formula  system  functional  remark  quadrupole coupling C_Q of ¹⁷O [MHz]
amorphous InGaZnO4 generated with a cooling rate of 270 K/ps  O atom (bonded to 1 In, 1 Ga and 1 Zn; 2.77 Å from the defect) at an O vacancy (charge 0; the missing O was bonded to 1 In, 1 Ga and 2 Zn; nearest metals Ga at 1.7 Å, In at 1.8 Å, Zn at 2.5 Å, Zn at 2.6 Å and Ga at 3.4 Å)  HSE06 on r2SCAN geometries  such values missed their lab check; a learned potential made the glass  5.72